Computed values

| Formula | Symmetry | Functional | Remark | ΔH_mix relative to Mn2FeB2 (P4/mbm) and W2FeB2 (P4/mbm) [meV per atom] |
|---|---|---|---|---|
| Fe2W3MnB4 | Amm2, #38 | TM | doubtful: it includes the strain energy of another functional's geometry | 8.120 |